Computed values

Q: What does DFT (r2SCAN) give for PuZn$_2$P$_2$ (plutonium zinc phosphide) (space group P$\bar{3}$m1, #164)?
A: The phosphorus 3p band centre (filled states only, Fermi level at zero) is -4.07 eV.

Q: What does DFT (r2SCAN) give for La$_2$Pt$_6$SiB (space group I4mm, #107)?
A: The cell volume per atom is 17.9 Å^3/atom.

Task: estimate the DFT (r2SCAN) result for La2TaPt4Ge3 (space group P-4m2).
Answer: shortest Pt–Ge bond length 2.50 Å, shortest Ta–Pt bond length 2.58 Å and shortest La–Ge bond length 3.31 Å

Q: What does DFT (r2SCAN) give for YZnAsS (space group R-3m)?
A: The V$_{zz}$(Y) is 5.99 ×10²¹ V/m², the η$_Q$(Y) is 0.00, the V$_{zz}$(Zn) is -0.53 ×10²¹ V/m², the η$_Q$(Zn) is 0.00, the Zn quadrupolar coupling constant C$_Q$ (absolute value) is 1.57 MHz and the highest Zn NQR frequency is 0.471 MHz.

Q: What does DFT (r2SCAN) give for SrInGe (strontium indium germanide) (space group C2/m, #12)?
A: The ω$_p$ is 2.68 eV, the rms electron group velocity at E$_F$ is 6.38 ×10⁵ m/s, the product of resistivity and mean free path is 47.9 ×10⁻¹⁶ Ω m², the lowest free-carrier plasma energy is 1.89 eV, the largest principal value of ω$_p$ is 3.74 eV and the ρλ along the most favorable axis is 28.2 ×10⁻¹⁶ Ω m².

Q: What does DFT (r2SCAN) give for Zr$_2$Ta$_3$Si$_4$ (zirconium tantalum silicide) (space group P2$_1$/c, #14)?
A: The calculated energy band gap is 0.00 eV.

Task: estimate the r2SCAN+rVV10 result for K2HgSnTe2Se2 (space group Fmm2).
Answer: hole effective mass along a 0.33 m_0, hole effective mass along [001] 0.98 m_0 and hole eff. mass (b direction) 5.7 m_0

Q: What does DFT (r2SCAN) give for Zn3In2O6 (space group P21/m)?
A: The energy separation ΔE to the next valence band is 0.00 eV.

Task: estimate the DFT (r2SCAN) result for Zr$_2$NiN (zirconium nickel nitride) (space group Cmcm, #63).
Answer: ω$_p$ 4.47 eV, rms electron group velocity at E$_F$ 4.87 ×10⁵ m/s, product of resistivity and mean free path 12.9 ×10⁻¹⁶ Ω m², lowest free-carrier plasma energy 2.06 eV, largest principal value of ω$_p$ 5.52 eV and ρλ along the most favorable axis 8.74 ×10⁻¹⁶ Ω m²

Task: estimate the DFT (r2SCAN) result for Li$_{10}$N$_3$Cl (space group P$\bar{6}$m2, #187).
Answer: in-plane (ab) hole effective mass 2.5 m_0 and hole effective mass along [001] 3.0 m_0

Q: What does DFT (r2SCAN) give for AgInSbS$_4$ (space group Imma, #74)?
A: The N(E$_F$) including spin-orbit coupling is 0.41 per eV per atom.

Q: What does DFT (r2SCAN) give for Y$_6$NiGe$_2$ (yttrium nickel germanide) (space group P$\bar{6}$2m, #189)?
A: The resistivity × MFP, worst axis is 58.4 ×10⁻¹⁶ Ω m² and the degree of spin polarization of the current is 36 %.

Task: estimate the DFT (r2SCAN) result for CrPd$_2$ intermetallic (space group Pnma, #62).
Answer: shortest Cr–Pd bond length 2.68 Å

Q: What does r2SCAN+rVV10 give for GeNb$_2$Se$_4$ (space group P2$_1$/c, #14)?
A: The V$_{zz}$(Ge) is -24.2 ×10²¹ V/m², the η$_Q$(Ge) is 0.57, the Ge quadrupolar coupling constant C$_Q$ (absolute value) is 115 MHz and the highest Ge NQR frequency is 18.6 MHz.

Task: estimate the r2SCAN+rVV10 shifted to the HSE06 gap result for Rb$_2$HgNpCl$_6$ (rubidium mercury neptunium chloride) (space group R$\bar{3}$, #148).
Answer: calculated blueshift of the absorption onset from the bandgap 0.09 eV, energy at which direct absorption first reaches 10 per micrometre 2.36 eV, α$_{direct}$ at λ = 589 nm 0.00 per μm and photovoltaic efficiency limit of a 0.5 μm film from direct optical transitions 12.1 %

Task: estimate the r2SCAN+U result for FeTaO4 (space group Cmm2).
Answer: magnetic moment per atom 0.28 μB/atom

Task: estimate the DFT (r2SCAN) result for ordered TiGa$_{0.25}$Al$_{0.75}$ (space group Pmmm, #47) (remark: metallic, and in good metals electrons carry most of the heat).
Answer: K/G 1.49, longitudinal wave speed c$_L$ 7.04 km s⁻¹, transverse elastic wave velocity v$_t$ 4.19 km s⁻¹, Debye-averaged speed of sound 4.63 km s⁻¹, characteristic Debye temperature Θ 549 K and minimum lattice thermal conductivity κ$_{min}$ 1.4 W/m-K

Task: estimate the DFT (r2SCAN) result for VRuRhAl intermetallic (space group F$\bar{4}$3m, #216).
Answer: average Bader charge of V 1.21 e, average Bader charge of Ru -1.54 e, average Bader charge of Rh -1.63 e and average Bader charge of Al 1.97 e

Q: What does r2SCAN+rVV10 give for Ba$_3$InP$_3$ (barium indium phosphide) (space group Cmce, #64)?
A: The E$_{form}$ is -1.14 eV/atom.

Q: What does DFT (r2SCAN) give for Ni4Fe4PdS8 (space group F-43m)?
A: The shortest Ni–S bond length is 2.18 Å, the shortest Fe–S bond length is 2.24 Å and the shortest Pd–S bond length is 2.54 Å.

Task: estimate the DFT (r2SCAN) result for TbFeGe$_2$ (terbium iron germanide) (space group P2$_1$/m, #11).
Answer: ω$_p$ 2.85 eV, rms electron group velocity at E$_F$ 3.43 ×10⁵ m/s, product of resistivity and mean free path 22.0 ×10⁻¹⁶ Ω m², lowest free-carrier plasma energy 1.82 eV, largest principal value of ω$_p$ 3.84 eV and ρλ along the most favorable axis 12.2 ×10⁻¹⁶ Ω m²

Q: What does DFT (r2SCAN) give for Sr$_2$GeO$_4$ (space group P2$_1$/c, #14)?
A: The electron effective mass m* is 0.42 m_0.

Q: What does r2SCAN shifted to the HSE06 gap give for BaSrZnF$_6$ (barium strontium zinc fluoride) (space group P$\bar{3}$1c, #163)?
A: The energy at which direct absorption first reaches 1 per micrometre is 8.53 eV, the calculated blueshift of the absorption onset from the bandgap is 1.08 eV, the energy at which direct absorption first reaches 10 per micrometre is 9.07 eV, the α$_{direct}$ at λ = 589 nm is 0.00 per μm and the photovoltaic efficiency limit of a 0.5 μm film from direct optical transitions is 0.0 %.

Task: estimate the DFT (r2SCAN) result for Y$_3$CrPt$_{12}$ intermetallic (space group P4/mmm, #123).
Answer: ⟨V$_{Bader}$⟩(Y) 12.1 Å³, ⟨V$_{Bader}$⟩(Cr) 9.7 Å³ and ⟨V$_{Bader}$⟩(Pt) 18.3 Å³

Q: What does r2SCAN+rVV10 give for SbAs$_3$Te$_6$ (space group P2$_1$/m, #11)?
A: The C$_{46}$ is 9.7 GPa.

Task: estimate the DFT (r2SCAN) result for Er$_4$NiGa$_{12}$ intermetallic (space group Im$\bar{3}$m, #229).
Answer: partial DOS of Er 5d states at E$_F$ per eV and Er atom 0.19, partial DOS of Ni 3d states at E$_F$ per eV and Ni atom 0.17, partial DOS of Ga 4s states at E$_F$ per eV and Ga atom 0.051 and partial DOS of Ga 4p states at E$_F$ per eV and Ga atom 0.096

Task: estimate the DFT (r2SCAN) result for Ca$_2$Rh$_4$ZnSb$_3$ (calcium rhodium zinc antimonide) (space group P$\bar{4}$m2, #115).
Answer: Sb 5p orbital occupancy per atom 3.6 and antimony 5p band centre (filled states only, Fermi level at zero) -3.89 eV

Q: What does DFT (r2SCAN) give for MgSb$_2$O$_4$ (space group P4$_2$/mbc, #135)?
A: The compression modulus is 57 GPa.

Q: What does DFT (r2SCAN) give for LaMg$_{11}$In intermetallic (space group C2/m, #12)?
A: The cell volume per atom is 24.0 Å^3/atom.

Task: estimate the DFT (r2SCAN) result for BaMg$_{11}$Ag intermetallic (space group C2/m, #12).
Answer: shortest Mg–Ag bond length 2.88 Å, Mg–Mg nearest-neighbor distance 2.90 Å and shortest Ba–Mg bond length 3.71 Å

Q: What does DFT (r2SCAN) give for Nb$_2$WRh$_9$ intermetallic (space group P4/mmm, #123)?
A: The wavelength of the dip in R(λ) is 620 nm and the reflectance at the local minimum of the reflection spectrum is 63 %.

Q: What does DFT (r2SCAN) give for Mg$_2$Pd$_3$Ga intermetallic (space group Cmmm, #65)?
A: The 450 nm reflectance is 40 %, the 550 nm reflectance is 57 %, the 633 nm reflectance is 71 % and the 650 nm reflectance is 74 %.